Relaxed structures from a DFT study of the gas-phase ligand exchange Cu(iPr-amd) + TiCl4 → CuCl + Ti(iPr-amd)Cl3; iPr-amd: N,N'-diisopropylacetamidinate

They can include metastable forms and fragments. Learned potentials proposed many of the starting structures.

A free molecule (8 C, 3 Cl, 17 H, 2 N and 1 Ti atoms, singlet), relaxed in ωB97X-D3(BJ):
31
pbc="F F F"
Ti 1.357 1.219 0.569
C -1.302 -1.468 -0.695
H -0.865 -2.478 -0.718
H -1.706 -1.235 -1.685
H -2.124 -1.475 0.035
C -0.258 -0.471 -0.277
N 0.177 0.538 -0.994
C -0.311 0.937 -2.311
H -0.52 0.018 -2.888
C 0.791 1.702 -3.041
H 0.461 1.967 -4.057
H 1.038 2.629 -2.504
H 1.705 1.094 -3.114
C -1.601 1.753 -2.197
H -1.42 2.671 -1.621
H -1.968 2.032 -3.197
H -2.392 1.18 -1.689
N 0.366 -0.49 0.91
C 0.123 -1.489 1.951
H -0.425 -2.321 1.479
C -0.757 -0.92 3.065
H -1.716 -0.558 2.66
H -0.255 -0.078 3.562
H -0.971 -1.695 3.819
C 1.444 -2.054 2.47
H 2.042 -2.462 1.641
H 1.253 -2.862 3.193
H 2.035 -1.274 2.969
Cl 3.303 0.893 -0.37
Cl 0.582 3.282 0.312
Cl 1.912 1.416 2.723

The products' complex (8 C, 4 Cl, 1 Cu, 17 H, 2 N and 1 Ti atoms, singlet), relaxed in ωB97X-D3(BJ):
33
pbc="F F F"
Cu 2.383 1.298 0.69
C -1.455 -0.426 1.429
H -1.868 -1.441 1.451
H -0.754 -0.31 2.273
H -2.263 0.307 1.542
C -0.66 -0.18 0.189
N 0.004 -1.12 -0.495
C 0.012 -2.553 -0.183
H -1.009 -2.801 0.155
C 0.273 -3.337 -1.467
H -0.448 -3.057 -2.25
H 0.18 -4.416 -1.274
H 1.287 -3.142 -1.844
C 0.995 -2.902 0.933
H 0.78 -2.341 1.853
H 0.937 -3.979 1.154
H 2.024 -2.659 0.635
N -0.421 1.009 -0.349
C -1.046 2.266 0.07
H -2.054 2.006 0.434
C -0.299 2.959 1.21
H -0.887 3.817 1.57
H 0.674 3.343 0.866
H -0.118 2.277 2.053
C -1.218 3.168 -1.151
H -1.765 4.081 -0.873
H -0.24 3.464 -1.558
H -1.779 2.649 -1.942
Ti 1.084 0.219 -1.454
Cl 2.275 2.273 -1.273
Cl 0.39 0.234 -3.514
Cl 2.023 0.254 2.492
Cl 2.962 -0.959 -1.371

The reactants' complex (8 C, 4 Cl, 1 Cu, 17 H, 2 N and 1 Ti atoms, singlet), relaxed in ωB97X-D3(BJ):
33
pbc="F F F"
Cu 1.326 0.64 -0.374
C -2.217 -0.568 0.737
H -2.677 -1.175 -0.057
H -2.112 -1.208 1.626
H -2.898 0.256 0.982
C -0.868 -0.062 0.287
N 0.138 -0.882 -0.044
C 0.101 -2.31 0.232
H -0.949 -2.651 0.182
C 0.866 -3.09 -0.834
H 0.48 -2.859 -1.837
H 0.775 -4.174 -0.661
H 1.935 -2.834 -0.812
C 0.63 -2.615 1.638
H 0.043 -2.084 2.404
H 0.587 -3.695 1.858
H 1.676 -2.284 1.728
N -0.544 1.212 0.171
C -1.454 2.331 0.316
H -2.145 2.157 1.164
C -0.632 3.577 0.643
H -1.277 4.458 0.786
H 0.069 3.792 -0.18
H -0.042 3.421 1.559
C -2.288 2.536 -0.953
H -2.967 3.399 -0.854
H -1.623 2.713 -1.813
H -2.895 1.645 -1.176
Ti 3.683 -0.018 -1.302
Cl 5.644 0.57 -2.053
Cl 2.634 -0.891 -2.973
Cl 2.949 2.031 -0.759
Cl 4.052 -1.338 0.369
